hydrolytic Ge–O scission in aqueous acid (H3O⁺) of the Ge(OH)2F-OSiH3 cluster representing the oxide of SiGe, extra explicit waters: 3, etchant: 1 M, mechanism: associative by ωB97M-V/C-PCM//B3LYP-D4 (remark: this method missed its lab check; the change with temperature is unreliable; probably too high, as the hydronium must stay beside the bond) => log₁₀(k_TST/s⁻¹) per bond (80 °C, [etchant] = 1 M) 2.5, log₁₀(k_TST/s⁻¹) per bond (160 °C, [etchant] = 1 M) 2.3
wet-etch step in which aqueous H2O2 breaks the Ge-O bond of the GeO2 cluster model Ge(OGeH3)(OH)2-OGeH3 while keeping its own O-O bond, extra explicit waters: 3, etchant: 1 M, mechanism: associative by PBE0-D3(BJ)/SMD//B3LYP-D4 (remark: this method missed its lab check; the change with temperature is unreliable; a lower path may exist) => log₁₀(k_TST/s⁻¹) per bond (80 °C, [etchant] = 1 M) 0.1
aqueous cleavage of the Si-Ge bond of Si(OSiH3)2(GeH3)-GeH3 (a cluster model of SiGe under its native oxide) by water, direct mechanism in pure water, no adduct, 3 extra explicit H2O by ωB97M-V/C-PCM//B3LYP-D4 (remark: this method missed its lab check; the change with temperature is unreliable; ωB97M-V's barriers for Ge and SiGe are far above those from measured etch rates) => common logarithm of the transition-state theory (TST) rate per bond per second in pure water at 80 °C -0.5, common logarithm of the transition-state theory (TST) rate per bond per second in pure water at 160 °C 0.5
Si–Si bond rupture in aqueous medium with NH2O⁻ as the etching species (silicon represented by the cluster Si(OH)3–SiH3), extra explicit waters: 3, etchant: 1 M, mechanism: associative by PBE0-D3(BJ)/SMD//B3LYP-D4 (remark: this method missed its lab check; the change with temperature is unreliable; B3LYP-D4 and ωB97M-V disagree, so the saddle may be misplaced) => log₁₀(k_TST/s⁻¹) per bond (80 °C, [etchant] = 1 M) 4.9
the aqueous oxidation of the Ge-Sn bond of GeH2(OH)-SnH3 (a cluster model of GeSn) by H2O2, 3 further explicit waters, etchant at 1 mol/L, one-step oxidation by r2SCAN-D4/SMD//B3LYP-D4 (remark: this method missed its lab check; the change with temperature is unreliable; B3LYP-D4 and ωB97M-V disagree, so the saddle may be misplaced) => log₁₀(k_TST/s⁻¹) per bond (80 °C, [etchant] = 1 M) -0.7
the aqueous cleavage of the Ga-P bond of Ga(OH)2(H2O)-PH2 (a cluster model of GaP) by HCl, 3 further explicit waters, etchant at 1 mol/L, its parts already together, a path on which the metal first binds the new group by LC-ωPBE-D3(BJ)/SMD//B3LYP-D4 (remark: this method missed its lab check; the change with temperature is unreliable; the metal has fewer neighbors than in many solids, so may react far more easily than its film; the metal may hold too few waters; ωB97M-V's barriers on metals are below measured ones) => log10(k_Eyring/s⁻¹) per bond at 80 °C with 1 mol/L pre-associated etchant 3.6
cleavage of the Si–C bond in SiF3-CH3, a molecular model of low-k organosilicate glass, by the OH⁻ ion in water, 1 further explicit water, etchant at 1 mol/L, associative path by LC-ωPBE-D3(BJ)/SMD//B3LYP-D4 (remark: this method missed its lab check; the change with temperature is unreliable; with so few waters the separated reactants lie too high, so the etchant seems too reactive) => log₁₀(k_TST/s⁻¹) per bond (80 °C, [etchant] = 1 M) -8.8
the aqueous cleavage of the B-N bond of B(OH)2-NHB(NH2)2 (a cluster model of boron nitride) by HF2⁻, 3 further explicit waters, etchant at 1 mol/L, associative path by PBE0-D3(BJ)/SMD//B3LYP-D4 (remark: this method missed its lab check; the change with temperature is unreliable) => log₁₀(k_TST/s⁻¹) per bond (80 °C, [etchant] = 1 M) 1.9
the aqueous cleavage of the Si-Ge bond of Si(GeH3)F2-GeH3 (a cluster model of SiGe) by HF, 3 further explicit waters, etchant at 1 mol/L, associative path by ωB97M-V/C-PCM//B3LYP-D4 (remark: this method missed its lab check; the change with temperature is unreliable; ωB97M-V's barriers for Ge and SiGe are far above those from measured etch rates) => log₁₀(k_TST/s⁻¹) per bond (80 °C, [etchant] = 1 M) 0.2
aqueous cleavage of the Ge-Si bond of GeH-Si at a corner of a ten-atom cage cut from silicon and capped with H, as on a (111) face, with Si elsewhere (a cluster model of SiGe) by F⁻, 3 extra explicit H2O, [etchant] = 1 M, direct route, no adduct by r2SCAN-D4/SMD//B3LYP-D4 (remark: this method missed its lab check; the change with temperature is unreliable; ωB97M-V's barriers for Ge and SiGe are far above those from measured etch rates) => log₁₀(k_TST/s⁻¹) per bond (80 °C, [etchant] = 1 M) -13.9
cleavage of the Si–N bond in the silicon nitride model cluster Si(NH2)2(OH)-NHSiH3 by aqueous OH⁻ in the presence of N(CH3)4⁺, reactants plus 3 explicit H2O, preformed etchant complex conc. 1 M, associative mechanism by LC-ωPBE-D3(BJ)/SMD//B3LYP-D4 (remark: this method missed its lab check; the change with temperature is unreliable; ωB97M-V's Si-N barriers are far below those from measured etch rates) => log10(k_Eyring/s⁻¹) per bond at 80 °C with 1 mol/L pre-associated etchant 2.8
Si–O bond cleavage in Si(OH)2F-OSi(OH)3 (a cluster model of SiO2) by HF2⁻ in aqueous solution, extra explicit waters: 3, etchant: 1 M, mechanism: associative by PBE0-D3(BJ)/SMD//B3LYP-D4 (remark: this method missed its lab check; the change with temperature is unreliable) => log₁₀(k_TST/s⁻¹) per bond (80 °C, [etchant] = 1 M) 5.6
the aqueous oxidation of the Si-Si bond of SiH(OH)-SiH2 in the ring SiH(OH)(SiH2)4 (a cluster model of amorphous silicon) by HO2⁻, 3 further explicit waters, etchant at 1 mol/L, multistep oxidation by ωB97M-V/C-PCM//B3LYP-D4 (remark: this method missed its lab check; the change with temperature is unreliable) => log₁₀(k_TST/s⁻¹) per bond (80 °C, [etchant] = 1 M) 8.9
the aqueous cleavage of the Si-N bond of SiF3-NHSiH3 (a cluster model of silicon nitride) by H2F3⁻, 3 further explicit waters, etchant at 1 mol/L, associative path by r2SCAN-D4/SMD//B3LYP-D4 (remark: this method missed its lab check; the change with temperature is unreliable; ωB97M-V's Si-N barriers are far below those from measured etch rates) => log₁₀(k_TST/s⁻¹) per bond (80 °C, [etchant] = 1 M) 7.3
cleavage of the Zr–O bond by aqueous Cl⁻ in the Zr(OH)3-OZr(OH)3 cluster model of ZrO2, plus 3 explicit H2O, etchant conc. 1 M, route beginning with attachment of the incoming group to the metal by LC-ωPBE-D3(BJ)/SMD//B3LYP-D4 (remark: this method missed its lab check; the change with temperature is unreliable; the metal has fewer neighbors than in many solids, so may react far more easily than its film; the metal may hold too few waters; ωB97M-V's barriers on metals are below measured ones; forms with a further bridge, which can be much lower, were left out) => log₁₀(k_TST/s⁻¹) per bond (80 °C, [etchant] = 1 M) 4.8
the aqueous cleavage of the Si-Ge bond of Si(OH)3-GeH3 (a cluster model of SiGe) by HF, 3 further explicit waters, etchant at 1 mol/L, associative path by PBE0-D3(BJ)/SMD//B3LYP-D4 (remark: this method missed its lab check; the change with temperature is unreliable; ωB97M-V's barriers for Ge and SiGe are far above those from measured etch rates) => log₁₀(k_TST/s⁻¹) per bond (80 °C, [etchant] = 1 M) 3.2
Si–Ge oxidation reaction between HO2⁻ and the SiH(GeH3)2–GeH3 molecular cluster model of SiGe in aqueous solution, extra explicit H2O: 3, etchant: 1 mol/L, reaction type: multistep oxidation by r2SCAN-D4/SMD//B3LYP-D4 (remark: this method missed its lab check; the change with temperature is unreliable; ωB97M-V's barriers for Ge and SiGe are far above those from measured etch rates) => log₁₀(k_TST/s⁻¹) per bond (80 °C, [etchant] = 1 M) 6.2
the aqueous cleavage of the Ge-H bond of GeH(SiH3)2-H (a cluster model of SiGe) by HF, 3 further explicit waters, etchant at 1 mol/L, direct path with no adduct by r2SCAN-D4/SMD//B3LYP-D4 (remark: this method missed its lab check; the change with temperature is unreliable; ωB97M-V's barriers for Ge and SiGe are far above those from measured etch rates) => log₁₀(k_TST/s⁻¹) per bond (80 °C, [etchant] = 1 M) -7.9
Ge–Si oxidation reaction between HO2⁻ and the Ge(SiH3)(OH)2–SiH3 molecular cluster model of SiGe in aqueous solution, extra explicit H2O: 3, etchant: 1 mol/L, reaction type: multistep oxidation by ωB97M-V/C-PCM//B3LYP-D4 (remark: this method missed its lab check; the change with temperature is unreliable; another path, with a much lower barrier, may be taken instead; ωB97M-V's barriers for Ge and SiGe are far above those from measured etch rates) => log₁₀(k_TST/s⁻¹) per bond (80 °C, [etchant] = 1 M) 6.9
aqueous cleavage of the Al-O bond of [Al(OH)3-OSi(OH)3]⁻ (a cluster model of a silicate of Al) by H2O2 (keeping its O-O bond), plus 3 explicit H2O, etchant conc. 1 M, route beginning with attachment of the incoming group to the metal by PBE0-D3(BJ)/SMD//B3LYP-D4 (remark: this method missed its lab check; the change with temperature is unreliable; the metal has fewer neighbors than in many solids, so may react far more easily than its film; the metal may hold too few waters; ωB97M-V's barriers on metals are below measured ones; forms with a further bridge, which can be much lower, were left out) => log₁₀(k_TST/s⁻¹) per bond (80 °C, [etchant] = 1 M) 1.4
cleavage of the Si–O bond by aqueous F⁻ in the Si(OH)3-OSi(OH)3 cluster model of SiO2, extra explicit waters: 3, etchant: 1 M, mechanism: associative by PBE0-D3(BJ)/SMD//B3LYP-D4 (remark: this method missed its lab check; the change with temperature is unreliable) => log₁₀(k_TST/s⁻¹) per bond (80 °C, [etchant] = 1 M) 3.5
aqueous cleavage of the Si-Si bond of Si(SiH3)(CH3)(OH)-SiH3 (a cluster model of silicon with carbon) by water, direct mechanism in pure water, no adduct, 3 extra explicit H2O by LC-ωPBE-D3(BJ)/SMD//B3LYP-D4 (remark: this method missed its lab check; the change with temperature is unreliable) => common logarithm of the transition-state theory (TST) rate per bond per second in pure water at 80 °C -6.3, common logarithm of the transition-state theory (TST) rate per bond per second in pure water at 160 °C -4.3
the aqueous cleavage of the Si-F bond of Si(OSiH3)3-F (a cluster model of fluorinated SiO2) by acid hydrolysis with H3O⁺, 3 further explicit waters, etchant at 1 mol/L, associative path by r2SCAN-D4/SMD//B3LYP-D4 (remark: this method missed its lab check; the change with temperature is unreliable; probably too high, as the hydronium must stay beside the bond) => log₁₀(k_TST/s⁻¹) per bond (80 °C, [etchant] = 1 M) -4.2, log₁₀(k_TST/s⁻¹) per bond (160 °C, [etchant] = 1 M) -3.0
the aqueous cleavage of the Si-O bond of SiF2-O in the ring SiF2O(SiH2O)2 (a cluster model of strained SiO2) by F⁻, 3 further explicit waters, etchant at 1 mol/L, associative path by ωB97M-V/C-PCM//B3LYP-D4 (remark: this method missed its lab check; the change with temperature is unreliable) => log₁₀(k_TST/s⁻¹) per bond (80 °C, [etchant] = 1 M) 6.4
the aqueous oxidation of the Ge-Si bond of Ge(OH)2F-SiH3 (a cluster model of SiGe) by peracetic acid, 3 further explicit waters, etchant at 1 mol/L, multistep oxidation by PBE0-D3(BJ)/SMD//B3LYP-D4 (remark: this method missed its lab check; the change with temperature is unreliable; a lower path may exist; ωB97M-V's barriers for Ge and SiGe are far above those from measured etch rates) => log₁₀(k_TST/s⁻¹) per bond (80 °C, [etchant] = 1 M) 0.5
the aqueous cleavage of the Zr-O bond of Zr(OH)3-OSi(OH)3 (a cluster model of a silicate of Zr) by F⁻, 3 further explicit waters, etchant at 1 mol/L, a path on which the metal first binds the new group by ωB97M-V/C-PCM//B3LYP-D4 (remark: this method missed its lab check; the change with temperature is unreliable; the metal has fewer neighbors than in many solids, so may react far more easily than its film; the metal may hold too few waters; ωB97M-V's barriers on metals are below measured ones; forms with a further bridge, which can be much lower, were left out) => log₁₀(k_TST/s⁻¹) per bond (80 °C, [etchant] = 1 M) 3.8
the aqueous cleavage of the Ge-Ge bond of Ge(SiH3)2(OH)-GeH3 (a cluster model of SiGe) by OH⁻, 3 further explicit waters, etchant at 1 mol/L, associative path by PBE0-D3(BJ)/SMD//B3LYP-D4 (remark: this method missed its lab check; the change with temperature is unreliable; ωB97M-V's barriers for Ge and SiGe are far above those from measured etch rates) => log₁₀(k_TST/s⁻¹) per bond (80 °C, [etchant] = 1 M) -2.4
aqueous cleavage of the Si-N bond of Si(NHSiH3)2(OH)-NHSiH3 (a cluster model of silicon nitride) by water (helped by NH4⁺), extra explicit waters: 3, etchant: 1 M, mechanism: associative by LC-ωPBE-D3(BJ)/SMD//B3LYP-D4 (remark: this method missed its lab check; the change with temperature is unreliable; ωB97M-V's Si-N barriers are far below those from measured etch rates) => log₁₀(k_TST/s⁻¹) per bond (80 °C, [etchant] = 1 M) -1.8
aqueous oxidation of the Si-H bond of Si(SiH3)(CH3)(OH)-H (a cluster model of silicon with carbon) by HO2⁻, extra explicit H2O: 3, etchant: 1 mol/L, reaction type: multistep oxidation by PBE0-D3(BJ)/SMD//B3LYP-D4 (remark: this method missed its lab check; the change with temperature is unreliable) => log₁₀(k_TST/s⁻¹) per bond (80 °C, [etchant] = 1 M) 3.9
aqueous cleavage of the Si-N bond of Si(NHSiH3)3-NH2 (a cluster model of silicon nitride) by water (helped by NH4⁺), extra explicit waters: 3, etchant: 1 M, mechanism: associative by PBE0-D3(BJ)/SMD//B3LYP-D4 (remark: this method missed its lab check; the change with temperature is unreliable; the vibrations don't confirm a saddle; ωB97M-V's Si-N barriers are far below those from measured etch rates) => log₁₀(k_TST/s⁻¹) per bond (80 °C, [etchant] = 1 M) 2.7
Si–Si oxidation in SiH2(OH)–SiH3 (Si cluster model) by CH3COOOH(aq), extra explicit H2O: 3, etchant: 1 mol/L, reaction type: multistep oxidation by r2SCAN-D4/SMD//B3LYP-D4 (remark: this method missed its lab check; the change with temperature is unreliable) => log₁₀(k_TST/s⁻¹) per bond (80 °C, [etchant] = 1 M) 3.3
HF-aided reaction of Si(NHSiH3)2F-NHSiH3 (SiN cluster model) with liquid water to break the Si-N bond, extra explicit waters: 3, etchant: 1 M, mechanism: associative by LC-ωPBE-D3(BJ)/SMD//B3LYP-D4 (remark: this method missed its lab check; the change with temperature is unreliable; ωB97M-V's Si-N barriers are far below those from measured etch rates) => log₁₀(k_TST/s⁻¹) per bond (80 °C, [etchant] = 1 M) 2.7